DFT results

1. V-Mo-Mn compound V2MoMn (Fm-3m), Zn_Mn, 1 out of 8: AM05 (remark: doubtful: it includes the strain energy of another functional's geometry) substitution energy E_sub 1.0 eV
2. Na2GeS3 (P21/c), Te_S (5-fold site), 1 out of 12: r2SCAN meta-GGA substitution energy E_sub 0.9 eV
3. Pt5SnP (P4/mmm), Ni substituting for Pt (11-fold site), 1 in 20: SevenNet-0 (machine-learned potential) substitution energy E_sub -0.2 eV
4. CaPt5Sb (P-1), Sn substituting for Sb, 1 in 6: DFT (PBEsol) substitution energy E_sub -0.1 eV